Simulation summary

Ag2CaSrAs2 (P-3m1, #164), neutral silver antisite on the arsenic site, 24-atom cell, from the pure elements | SevenNet-l3i5 (machine-learned potential) | formation energy: 1.48 eV
Ni2CoV3Si3 (P3m1, #156), neutral missing nickel atom (next to 1 Si and 7 V), 36-atom cell, from the pure elements | r²SCAN | formation energy: 0.03 eV
Sn2AuPdLa (P-1, #2), neutral lanthanum antisite on the palladium site, 30-atom cell, from the pure elements | HSE06 (remark: doubtful: it includes the strain energy of another functional's geometry) | formation energy: 3.20 eV
Cu2AuPd5 (I4/mmm, #139), neutral carbon interstitial, 32-atom cell, from the pure elements | PET-OMat-S (machine-learned potential) | formation energy: 1.04 eV
Ga6InAs7 (R3m, #160), neutral missing gallium atom (site 1 of 6), 42-atom cell, from the pure elements | HSE06 (remark: doubtful: it includes the strain energy of another functional's geometry) | formation energy: 4.14 eV
NiCo5S8 (I-4m2, #119), neutral missing cobalt atom (6-fold site), 28-atom cell, from the pure elements | HSE06 (remark: doubtful: it includes the strain energy of another functional's geometry) | formation energy: 2.70 eV
Ge5S2Se2Te (Cm, #8), neutral missing germanium atom (site 5 of 5), 30-atom cell, from the pure elements | rev-vdW-DF2 (remark: doubtful: it includes the strain energy of another functional's geometry) | formation energy: 0.59 eV
TiPbO3 (P2_1/m, #11), neutral missing oxygen atom (2-fold site), 30-atom cell, from the pure elements | BEEF-vdW (remark: doubtful: it includes the strain energy of another functional's geometry) | formation energy: 4.48 eV
BaB2SiSe6 (P1, #1), neutral missing selenium atom (site 4 of 6), 30-atom cell, from the pure elements | PBEsol | formation energy: 2.05 eV
BiY2SbO8 (Cmmm, #65), neutral missing oxygen atom (next to 1 Sb and 2 Y), 24-atom cell, from the pure elements | PBEsol | formation energy: 2.53 eV
Ru2BaBP (I4mm, #107), neutral missing barium atom, 25-atom cell, from the pure elements | TM (remark: doubtful: it includes the strain energy of another functional's geometry) | formation energy: 3.85 eV
In2FeY6 (P-62m, #189), neutral indium antisite on the yttrium site (14-fold site), 27-atom cell, from the pure elements | MACE-MPA-0 (machine-learned potential) | formation energy: -0.39 eV
Al3InB4As8 (Cm, #8), neutral arsenic antisite on the boron site (site 2 of 4), 48-atom cell, from the pure elements | PET-OMat-S (machine-learned potential) | formation energy: 0.55 eV
Cs2CdS2 (Ibam), neutral Cd vacancy, 50-atom cell, from the pure elements | MACE-MPA-0 (machine-learned potential) | formation energy: 1.91 eV
Sn3Pb4S6Se (Cm, #8), neutral missing lead atom (site 1 of 4), 42-atom cell, from the pure elements | r²SCAN (remark: doubtful) | formation energy: 1.29 eV
Ge11Si5 (Cm), neutral Ge vacancy (site 8 of 11), 48-atom cell, Ge-rich | PBEsol (remark: doubtful: a label or description may not fit the structure that was computed) | formation energy: 2.25 eV
Cs2SeS2 (Cmc2_1, #36), neutral missing selenium atom, 40-atom cell, from the pure elements | r²SCAN | formation energy: 0.93 eV
Al7CoTa2Ti2 (Imm2, #44), neutral hydrogen interstitial, 24-atom cell, from the pure elements | PBEsol | formation energy: -0.05 eV
TiNb2HfO8 (Pm, #6), neutral missing niobium atom (site 1 of 2), 24-atom cell, from the pure elements | MACE-MPA-0 (machine-learned potential) (remark: doubtful: it relaxed to a cell whose proportions differ from the given one's by over 8%) | formation energy: 5.07 eV
PdPt2RuLa6 (R3, #146), neutral hydrogen interstitial, 30-atom cell, from the pure elements | HSE06 (remark: doubtful: it includes the strain energy of another functional's geometry) | formation energy: -0.54 eV
Ti2ZrGeO8 (Cm, #8), neutral missing oxygen atom (site 3 of 8), 36-atom cell, from the pure elements | PBEsol | formation energy: 4.90 eV
Pd8As2P (P-1, #2), neutral missing palladium atom (11-fold site), 33-atom cell, from the pure elements | PET-OMAD-S (machine-learned potential) | formation energy: 0.50 eV
W2V2S7Se (Cm), neutral V vacancy (site 1 of 2), 24-atom cell, from the pure elements | r2SCAN+D3(BJ) (remark: doubtful: the cell, or its vacuum, may be too small for this result) | formation energy: 5.28 eV
Nb2Ti2BaO6 (P4/mmm, #123), neutral missing niobium atom, 33-atom cell, from the pure elements | HSE06 | formation energy: 2.47 eV
double perovskite IrLuBa2O6, neutral missing oxygen atom, 30-atom cell, from the pure elements | PBEsol | formation energy: 4.09 eV
Zn8S4Se3Te (P3m1, #156), neutral missing sulfur atom (site 3 of 4), 48-atom cell, from the pure elements | PET-OMAD-S+D3(BJ) (machine-learned potential) | formation energy: 4.04 eV
Zn5Cd2MgO8 (Pm, #6), neutral missing zinc atom (site 2 of 5), 32-atom cell, from the pure elements | optPBE-vdW (remark: doubtful: it includes the strain energy of another functional's geometry) | formation energy: 5.30 eV
Al6CuAgNi2 (P3m1, #156), neutral aluminum antisite on the nickel site (site 1 of 2), 40-atom cell, from the pure elements | SOGGA (remark: doubtful) | formation energy: 2.59 eV
MnNb8 (I4/mmm, #139), neutral nitrogen interstitial, 27-atom cell, Mn-rich | r²SCAN | formation energy: -2.65 eV
Co2Fe (P4/mmm, #123), neutral missing cobalt atom (next to 8 Fe), 24-atom cell, Fe-rich | SOGGA (remark: doubtful: it includes the strain energy of another functional's geometry) | formation energy: 2.20 eV
Zn2PdMg5 (Fmmm, #69), neutral missing magnesium atom (6-fold site), 32-atom cell, from the pure elements | PBEsol | formation energy: 0.60 eV
Ba2Bi2O2Te3 (C2/m), neutral Ba vacancy, 27-atom cell, from the pure elements | r²SCAN | formation energy: 7.10 eV